Formula	Space group	System	Functional	Remark	Result	experiment
ZrWSi	P-62m	-	r²SCAN	doubtful	density of states within about 0.4 eV of the Fermi level 0.801 states/eV per atom	-
CrNbSe3S	-	two-dimensional crystal	HSEsol	-	largest spin moment on one atom 2.956 μB	-
(100) Hf2CSi surface	Pmn21	9.6 Å film	PBEsol	-	mean distance to the nearest neighbour 2.267 Å; distance between the film's outermost nuclei 9.056 Å; shortest distance between two atoms 2.064 Å	-
PdAu	-	film with its surfaces parallel to the (11-20) planes, about 7 Å thick ({110} on the underlying cubic axes)	PBE	-	density of states within about 0.2 eV of the Fermi level 0.775 states/eV per atom	-
(111) Au surface	-	21.2 Å film	PET-MAD-S 1.6 (machine-learned potential)	-	surface energy 0.83 J/m²	Au (Fm-3m): mean surface energy = 1.4 J/m² (solid-vapor)
(001) Ge2Si surface	C2/c	12.9 Å film, hydrogen-capped	PBEsol	-	surface energy relative to the bulk and H2 molecules 0.246 J/m²	-
BiSb	P2/m	-	PET-MAD-S 1.6 (machine-learned potential)	-	energy of formation 0.00 eV per atom	-
(010) NaSc2AgO4 surface	C2/m	8.0 Å film	PBEsol	-	ionization potential 4.79 eV	-
(100) CoNi2 surface	C2/m	6.0 Å film	PBEsol	-	surface energy 2.48 J/m²	-
(11-20) CoFe surface	P-6m2	8.7 Å film	r²SCAN	-	calculated band gap 0.00 eV	bulk CoFe (phase not stated): band gap = 0 eV (metallic, no gap)
(100) Ga3PAs2 surface	Imm2	3.9 Å film	HSE06@PBE	-	calculated band gap 2.32 eV	-
HfSnS4	P3m1	Cl incorporated on the S sublattice (site 3 of 4), 1 in 16	rev-vdW-DF2	-	substitution energy -0.09 eV	-